Simulation summary

With MACE-MPA-0 (machine-learned potential), we obtain for TiMnIrZn [No. 216] a longitudinal speed of sound in a polycrystal of 4.882 km/s, a transverse speed of sound in a polycrystal of 2.374 km/s and an elastic Debye temperature of 327.7 K.
Calculations on TaNb3B4 [No. 221] with HSE06 hybrid DFT yield a longitudinal speed of sound in a polycrystal of 7.389 km/s, a transverse speed of sound in a polycrystal of 4.330 km/s and an elastic Debye temperature of 623.5 K.
Calculations on Ge10SnSi3C2 [Cm] with PET-MAD-S 1.6 (machine-learned potential) yield a longitudinal speed of sound in a polycrystal of 5.548 km/s, a transverse speed of sound in a polycrystal of 3.222 km/s and an elastic Debye temperature of 394.4 K.
With PET-MAD-S 1.6 (machine-learned potential), we obtain for MgLa2Zn [No. 225] a longitudinal speed of sound in a polycrystal of 3.032 km/s, a transverse speed of sound in a polycrystal of 1.410 km/s and an elastic Debye temperature of 154.3 K.